With r²SCAN, we obtain for CdZn5STe3Se2 (Pm) (on the lattice of MgZn5STe3Se2) a m_e* of 0.13 m_0. With r²SCAN+D3(BJ), we obtain for As5GaSe6Te3 (P3m1) (biaxial ε_∥ = +1.5%, (0001) plane) a strain perpendicular to the (0001) plane of -1.739 %.